DFT results

PW91 predicts that C54 TiSi₂(010) (Fddd) (slab thickness = 4.1 Å) has a work function of 4.47 eV. Measurements on TiSi2 (Fddd) find a work function of 3.95 eV. DFT (PBE) predicts that a Sn substitutional on Tl (Sn_Tl) in LiTlGe (P6₃mc) (25% Sn doping) has a density of states within about 0.4 eV of the Fermi level of 0.283 states/eV per atom. DFT (PBE) gives PbCaZr₂O₆ (I4̄2m) a volume of 13.8 Å³ per atom. DFT (PBE) gives a Pb substitutional on Li (Pb_Li) (site 1 of 2) in Li₂TaNbO₆ (R3) (1/8 substitution) a substitution energy of 3.98 eV.